r2SCAN with a full core hole run on a-InGaZnO4, hydroxyl's O at interstitial H (charge +1) (remark: such values missed their lab check; a learned potential made the glass; some sites aren't minima in HSE06; some sites include a lasting rearrangement of the glass) finished: E_centroid (O K-edge XAS, 528–548 eV, 1 eV broadening, calibrated to expt. ZnO peak, avg. of the 9 sites bonded to 1 In + 1 Ga) = 539.51 eV, E_centroid (O K-edge XAS, 528–548 eV, 1 eV broadening, calibrated to expt. ZnO peak, avg. of the 12 sites bonded to 1 In + 2 Zn) = 539.44 eV, O K-edge XANES onset energy shift with respect to the same atom in the defect-free host, 66-site average = 1.86 eV, ΔE_onset (O K-edge XAS, same atom with defect minus without, min over 66 sites) = 1.07 eV